Computed values

vacant O site near the interface of orthorhombic-phase HfO2(100) on amorphous Al2O3, o-HfO2, 0.8 Å from interface 1, 1×Al + 2×Hf coordination / HSE06 (remark: one site in one model; this method missed its lab check) / isotropic Hf-177 hyperfine coupling of the atom with the most spin (charge state -1): 46.1 MHz